Computed values

formula; case; functional; HOMO eigenvalue [eV]; E(LUMO) (may correspond to a diffuse state) [eV]; implicit solvation energy [kJ/mol]; magnitude of the dipole moment [D]
C₆H₅N₃ (solvent: water); "singlet, protonated at ring N; ligand, in any protonation state: benzotriazole"; ωB97M-V/SMD//B3LYP-D4 with no outer waters; -8.981; 0.652; -43.2; 5.94